Computed values

With ωB97X-D3(BJ), we obtain for the vapor-phase ligand metathesis of CuI with Zn(C₂H₅)₂ giving Cu(C₂H₅) and Zn(C₂H₅)I a r(Cu–C) for the bond formed in the first product of 1.92 Å, a Mayer bond order between the newly bonded Cu and C atoms in the first product of 1.09, a Cu Hirshfeld charge (first product) of 0.26 e, a r(Zn–I) for the bond formed in the second product of 2.42 Å, a Mayer bond order of the new Zn-I bond in the second product of 1.10 and a partial atomic charge of zinc in the second product (Hirshfeld method) of 0.45 e.
Calculations on gaseous CuCp(NCMe) (name: (acetonitrile)(cyclopentadienyl)copper) with ωB97X-D3(BJ) yield a center-to-ligand Cu-C separation of 2.226 Å, a Cu–N separation of 1.863 Å and a Cp–Cu–N bond angle of 180 degrees.
Calculations on gaseous CuCp(PH3) with PBE0-D3(BJ) yield a R(Cu-C), central atom-ligand of 2.185 Å, a R(Cu-P), central atom-ligand of 2.096 Å, an intrinsic atomic orbital charge on the central Cu of 0.74 e and a Q_Bader of the central Cu of 0.38 e.